## layered hexagonal (held flat) ZnS with Mg on 16.7% of the cation sites, stress-free, one quasi-random Zn40Mg8S48 cell
r²SCAN+rVV10 results
effective coordination number of Zn: 3.4
mean bond length of Zn: 2.317 Å
effective coordination number of Mg: 4.4
mean bond length of Mg: 2.482 Å
effective coordination number of S: 3.5
mean bond length of S: 2.341 Å

## zinc blende Zn0.67Mg0.33O with Sn on 4.17% of the cation sites and compensating vacancies on 4.17% of the cation sites, stress-free, one quasi-random Zn28Mg16Sn2O48 cell
r²SCAN+rVV10 results
effective coordination number of Zn: 3.9
mean bond length of Zn: 1.964 Å
effective coordination number of Mg: 3.9
mean bond length of Mg: 1.956 Å
effective coordination number of Sn: 3.9
mean bond length of Sn: 1.969 Å